Simulation summary

Formula & Space group & Case & Theory & Calculated E_gap [eV] & expt. \\
\hline
Ra3Sr3S2O4 & P-1 & - & LC-ωPBE & 8.33 & - \\
GeSi5C6 & P31m & - & HSE06 hybrid DFT & 3.23 & - \\
ordered Hf0.25Zr0.75VGe & I4mm, no. 107 & - & HSE12 & 0.00 & - \\
La2Ge2Se & R-3m, no. 166 & +1.5% [0001]/[11-20] shear strain & DFT-LDA & 0.00 & - \\
SiC & C2/m, no. 12 & uniaxial [100] strain of -2.4% & PBE0 & 1.57 & unstrained SiC (2H, P63mc): band gap = 3.33 eV (indirect, exciton gap) \\
Cs2Na2ZrS3Se & P1, no. 1 & - & DD-r²SCANH & 5.24 & - \\
ordered In0.5Al0.5Sb & R3m, no. 160 & - & DFT (PBEsol) & 0.41 & - \\
AuPS2 & Cm, no. 8 & uniaxial [001] strain of +2.4% & DD-RSH-CAM+SOC & 0.88 & - \\